Simulation summary

HSEsol run on RhCu₄Al₅, slab model of the (110) surface, about 9 Å thick ({310} on the underlying cubic axes), with Ni for the outermost Cu finished: work function = 4.36 eV
HISS run on ScMoC₂, slab model of the (11-20) surface, about 8 Å thick (on the ordered crystal's own axes) finished: work function = 3.70 eV
PBEsol run on Ag2Te2Se (C2/m), (100) surface, 10.4 Å film finished: work function = 5.04 eV
BLYP run on Ba₄Au₃, slab model of the (10-11) surface, about 9 Å thick finished: work function = 0.54 eV
LDA run on ZrGaSe (P4/nmm), (100) surface, 3.7 Å film finished: work function = 4.78 eV
vdW-DF-C09 run on La₄Ag₃Cu (P4/mmm, No. 123), (1 1 0) slab, 13.1 Å film finished: work function = 2.23 eV
r2SCAN run on ordered ZrNi₂In₀.₅Ga₀.₅ (P-3m1, No. 164), (10-10) slab, 10.8 Å film finished: work function = 3.78 eV
r2SCAN run on Y₃Te₂Se (I4/mmm, No. 139), (0 0 1) slab, 9.1 Å film (remark: doubtful) finished: work function = 2.98 eV
TASK run on BaScP (P4/nmm, No. 129), (1 0 0) slab, 10.5 Å film finished: work function = 2.65 eV
PBEsol run on Ti3B4 (Immm), (100) surface, 6.0 Å film finished: work function = 4.06 eV
TASK run on MgScNi (P4/mmm, No. 123), (1 1 0) slab, 4.5 Å film finished: work function = 3.21 eV
PBEsol run on MnCo₂Al, slab model of the (110) surface, about 10 Å thick, with Si for the outermost Al finished: work function = 4.81 eV
HSE12s run on Sc₅RhAu₄ (P4/mmm, No. 123), (1 1 0) slab, 4.7 Å film finished: work function = 3.70 eV
PBEsol run on Ir₂Ni (Pnma, No. 62), (0 0 1) slab, 15.8 Å film finished: work function = 5.15 eV
HSE06 run on La₃FeAl₃Si₂ (P-62m, No. 189), (10-10) slab, 6.1 Å film finished: work function = 2.75 eV
HSE06 run on MgLaAgIn (F-43m, No. 216), (1 1 0) slab, 5.1 Å film finished: work function = 3.27 eV
PBEsol run on NiCu₃Al₃ (R3m, No. 160), (11-20) slab, 4.0 Å film finished: work function = 4.53 eV
r2SCAN-L run on In3Se4 (R-3m), sheet, 2 layers (remark: doubtful) finished: work function = 4.99 eV
HISS run on TaNiGa (P-62m, No. 189), (10-10) slab, 16.3 Å film finished: work function = 4.39 eV
WC+SOC run on SnTe₃ (P4/mmm, No. 123), (1 1 0) slab, 18.9 Å film finished: work function = 4.42 eV
HSE06 run on TiNb₃C₃ (R3m, No. 160), (11-20) slab, 4.6 Å film finished: work function = 3.57 eV
PBEsol run on Co₂PtNi₂, slab model of the (110) surface, about 7 Å thick (on the ordered crystal's own axes), with Al for the outermost Pt finished: work function = 4.81 eV
HSE06 run on Y₂ZnIn, slab model of the (110) surface, about 8 Å thick, with Cd for the outermost In finished: work function = 3.74 eV
r2SCAN+rVV10 run on Ta₆Mo (R-3, No. 148), (10-10) slab, 10.5 Å film finished: work function = 4.45 eV
HISS run on Y₄CSn₂ (I4/mmm, No. 139), (1 0 0) slab, 11.8 Å film finished: work function = 3.32 eV
PBEsol run on ScWO₄ (Cmmm, No. 65), (0 1 0) slab, 6.9 Å film finished: work function = 4.55 eV
LDA run on HfTiTaPd (P4mm, No. 99), (1 1 0) slab, 6.8 Å film finished: work function = 3.97 eV
optPBE-vdW run on SrRh₂Sn₂ (P4/nmm, No. 129), (1 0 0) slab, 4.5 Å film finished: work function = 3.71 eV
r2SCAN run on Zr₂Ni₂Sb, slab model of the (100) surface, about 10 Å thick (on the ordered crystal's own axes), with Co for the outermost Ni finished: work function = 3.48 eV
BLYP run on Ru₂Ir₃Zn (P4/mmm, No. 123), (1 0 1) slab, 13.1 Å film finished: work function = 4.38 eV
PBEsol run on FePtNi₂ (I4/mmm, No. 139), (1 0 0) slab, 5.5 Å film finished: work function = 4.92 eV
HISS run on CaNiIn₄ (Cmcm, No. 63), (1 1 0) slab, 12.7 Å film finished: work function = 3.83 eV